First-principles data

Zr₄NiGaN₂ (P6̄m2, hexagonal), +1.5% biaxial strain in the (0001) plane; PBEsol; average DOS within approximately ±0.2 eV of the Fermi level: 0.688 states/eV per atom; strain energy per atom: 5.357 meV atom⁻¹; average in-plane normal stress (+ tensile, − compressive): 3.616 GPa